crystal, space group, system, theory, remark, highest-frequency Γ mode without LO–TO splitting [cm^-1]
hcp Ru, -, -, PET-MAD-S 1.6 (machine-learned potential), without LO-TO splitting, 225
hexagonal WN, P-6m2, ε_biax = -1% in the (10-10) plane, DFT (r2SCAN), without LO-TO splitting, 499